| compound | system | theory | remark | result |
|---|---|---|---|---|
| bare Ru(0001) slab | reaction HfCp(NMe2)3 → C11H22HfN3* + H* (by C-H scission; HfCp(NMe2)3 = (cyclopentadienyl)tris(dimethylamido)hafnium) at a full inhibitor layer of butylamine (bound by BuNH2 → C4H10N* + ½ H2; 2.5 per nm²), 1.57 nm² cell, gas at 10 Pa | transition-state theory on r²SCAN+rVV10 | not checked against measurements; the inhibitors move aside, over an unknown barrier; with estimated vibrations | Arrhenius activation energy of the reaction from the adsorbed state (250 °C) 1.04 eV; log10 of the prefactor of the reaction from the adsorbed state in s⁻¹ (250 °C) 8.4; log10 of the rate constant of the reaction from the adsorbed state in s⁻¹ (250 °C) -1.7; log10 of the reverse rate constant in s⁻¹ (250 °C) -1.1; log10 of the reaction probability per collision (250 °C) -13.4 |
| gas-phase reaction [GaH2(OH)]2 → 2 GaH2(OH) | - | a collision-limit estimate on CCSD(T)//PBE0-D3(BJ) | not checked against measurements | log10 of an upper bound on the high-pressure rate constant in s⁻¹ (200 °C) -1.0; log10 of an upper bound on the high-pressure rate constant in s⁻¹ (300 °C) 2.4; log10 of an upper bound on the high-pressure rate constant in s⁻¹ (400 °C) 4.8 |
| chlorine-covered silicon (001)-2×1 surface containing rebonded SB steps | reaction GeH4(g) + Cl* → GeH3* + HCl(g) (exchange with a surface group; the two bonds swap partners) at a surface Si atom that is rebonded to a step, 4.73 nm² cell | transition-state theory on ωB97M-V//r²SCAN+rVV10 | not checked against measurements | log10 of the rate constant of crossing the barrier in s⁻¹ (from the adsorbed state, 800 °C) 3.7 |
| a-In–Ga–Zn–O with cation ratio In:Ga:Zn = 3:2:1 | O atom (bonded to 1 In, 1 Ga and 1 Zn at 1.92 to 2.06 Å), defect-free, quenched sample 2 | r²SCAN with semicore states | such values missed their lab check; a learned potential made the glass | quadrupole coupling C_Q of ¹⁷O 4.48 MHz |
| gaseous ScCl2(NHtBu) | - | PBE0-D3(BJ) | - | dipole moment 3.46 D; HOMO energy -7.35 eV; calculated HOMO-LUMO gap 5.09 eV; zero-point energy 367.3 kJ/mol; standard entropy at 298 K 450 J/(mol K); harmonic wavenumber of the strongest infrared band 1253 cm-1 |
| rearranged form of α-cristobalite SiO2(101) with NH2, after replacing 0.6 NH2 per nm² by Cl | 1.63 nm² cell | RPBE//r²SCAN+rVV10 | the surface is metastable, as it has a lower form | shift of the vacuum level from the unmodified surface (against the potential deep in the slab) 0.27 eV |
| a-In–Ga–Zn–O with cation ratio In:Ga:Zn = 1:3:6 | Zn atom (with a share of the trapped electrons; neighbours O at 1.97, 1.98 and 2.02 Å; nearest metal Zn at 2.34 Å; 3.72 Å from the defect) at interstitial H (charge -1; as a hydroxyl; nearest metals Zn at 2.4 Å, Zn at 2.5 Å, Ga at 2.8 Å, Ga at 2.9 Å and Zn at 2.9 Å) | HSE06 on r²SCAN geometries | such values missed their lab check; a learned potential made the glass; it may ionize in a larger cell; metals trap two of the electrons, and in HSE06 such forms are almost never as stable as charge +1 | quadrupole coupling C_Q of ⁶⁷Zn 12.8 MHz; field-gradient asymmetry η 0.82 |
| layered hexagonal (held flat) GaN with Y on 33.3% of the cation sites | clamped to the wurtzite phase's (0001) plane at -1% biaxial strain, one quasi-random Ga32Y16N48 cell | DFT (LDA) | not checked against measurements | energy relative to the wurtzite film 365.7 meV per formula unit |
| gaseous RhCp(C2Me2)(CO) | name: (2-butyne)(carbonyl)(cyclopentadienyl)rhodium | ωB97X-D3(BJ) | - | zero-point energy 4.905 eV |
| vapor-phase oxidative addition (OA) step MoCl4 + N2H4 → Mo(NH2)2Cl4 | - | ωB97M-V//ωB97X-D3(BJ) | this method missed its lab check on transition metals' reaction enthalpies; the path may end in a higher isomer of the product | reaction enthalpy at 298 K -40.3 kJ/mol; Gibbs energy of reaction at 100 °C and 1 bar 29.5 kJ/mol; Gibbs energy of reaction at 200 °C and 1 bar 47.7 kJ/mol; Gibbs energy of reaction at 300 °C and 1 bar 65.4 kJ/mol; Gibbs energy of reaction at 400 °C and 1 bar 82.8 kJ/mol |
| reactant complex of the gas-phase ligand exchange Nb((CH3)3CN)(N(CH3)2)3 + AlH3 → NbH((CH3)3CN)(N(CH3)2)2 + AlH2(N(CH3)2) | singlet | ωB97M-V//ωB97X-D3(BJ) | not checked against measurements | enthalpy at 298 K relative to the separated reactants -153.3 kJ/mol |
| MoO2Br2* dissociation to MoOBr2* + O* at the (321) surface of molybdenum | - | harmonic transition-state theory on rev-vdW-DF2 | this method missed its lab check on barriers; it probably has a faster way to split; further bonds break past the saddle | log10 of the forward rate constant in s⁻¹ (200 °C) 10.7; log10 of the forward rate constant in s⁻¹ (300 °C) 11.1; log10 of the forward rate constant in s⁻¹ (400 °C) 11.4; log10 of the reaction probability per collision from the gas (300 °C) 0.0 |